compound & space group & system & method & calculated band-gap energy [eV] \\
\hline
PtFeHf2Sb2(1 1 0) surface & I-42d, no. 122 & d_slab = 8.8 Å & GGA-PBEsol & 0.00 \\